According to HSE06, Ba$_2$Cd$_2$Au$_4$ZnAg [C222, No. 21] (remark: doubtful) has a mixing enthalpy with respect to I$\bar{4}$m2 BaCdAu$_2$Ag and I$\bar{4}$m2 BaCdAu$_2$Zn of -13.18 meV/atom.